substitutional fluorine impurity (F_O) in low-density (5.53 g cm⁻³) amorphous InGaZnO4, fourfold O site in the pristine host, with Ga at 1.83 Å, Zn at 1.98 and 2.49 Å, and In at 2.16 Å by HSE06 (relaxed in HSE06) (remark: a learned potential made the glass; not checked against measurements; one site in one model; in a larger cell the conduction band may take its electrons) → trap depth Ec − Et (1+/1-) -0.51 eV